Computed values

H⁻ + BHBr⁺ ion-pair channel of gas-phase BH2Br under electron impact / B2GP-PLYP-D3(BJ)//ωB97X-D3(BJ) (remark: not checked against measurements) / 0 K thermochemical limit for the reaction 11.27 eV
the gas-phase dissociative electron attachment e⁻ + SnH2Me → SnHMe + H⁻ / CCSD(T)//ωB97X-D3(BJ) (remark: not checked against measurements) / 0 K thermochemical limit for the reaction 1.26 eV
gas-phase dissociative ionization e⁻ + IrCp(CO)(PF3) → IrCp(CO)⁺ + PF3 + 2 e⁻ / r²SCAN-D4//ωB97X-D3(BJ) (remark: not checked against measurements) / 0 K thermochemical limit for the reaction 10.08 eV
dissociative ionization of gaseous LaOF into LaF + O⁺ + 2 e⁻ by electron impact / CCSD(T)//ωB97X-D3(BJ) (remark: not checked against measurements) / 0 K thermochemical limit for the reaction 20.85 eV
the gas-phase ion-pair formation e⁻ + GaMe2(NEtMe) → GaMe2⁻ + NEtMe⁺ (rearranged) + e⁻ / r²SCAN-D4//ωB97X-D3(BJ) (remark: not checked against measurements) / 0 K thermochemical limit for the reaction 7.63 eV
reaction CF3CF2CHF2(g) + e⁻ → CHF2CF2(g) + CF3⁺(g) + 2e⁻, parent molecule: 1,1,1,2,2,3,3-heptafluoropropane / r²SCAN-D4//ωB97X-D3(BJ) / 0 K thermochemical limit for the reaction 12.75 eV
O⁻ + TeO(OH)⁺ ion-pair channel of gas-phase TeO2(OH) under electron impact / B2GP-PLYP-D3(BJ)//ωB97X-D3(BJ) (remark: not checked against measurements) / 0 K thermochemical limit for the reaction 9.62 eV
gas-phase dissociative ionization e⁻ + AlMe2Cl → AlMeCl + CH3⁺ + 2 e⁻ / B2GP-PLYP-D3(BJ)//ωB97X-D3(BJ) (remark: not checked against measurements) / 0 K thermochemical limit for the reaction 13.24 eV
gas-phase dissociative attachment (e + Pt(C2H4)(CO)3 → CO + Pt(C2H4)(CO)2⁻) / r²SCAN-D4//ωB97X-D3(BJ) (remark: not checked against measurements) / 0 K thermochemical limit for the reaction -0.24 eV
gas-phase ion-pair formation e⁻ + MeOCH2CH2OMe → CH3OCH2CH2⁺ (rearranged) + OCH3⁻ + e⁻, parent molecule: 1,2-dimethoxyethane / B2GP-PLYP-D3(BJ)//ωB97X-D3(BJ) (remark: not checked against measurements) / 0 K thermochemical limit for the reaction 7.92 eV
dissociative attachment process e + GeFBr3 → Br + GeFBr2⁻ in the gas phase / B2GP-PLYP-D3(BJ)//ωB97X-D3(BJ) (remark: not checked against measurements) / 0 K thermochemical limit for the reaction -0.62 eV
gas-phase dissociative electron attachment e⁻ + GeCl3(SMe) → GeCl2(SMe)⁻ + Cl / PBE0-D3(BJ)//ωB97X-D3(BJ) (remark: not checked against measurements) / 0 K thermochemical limit for the reaction 0.48 eV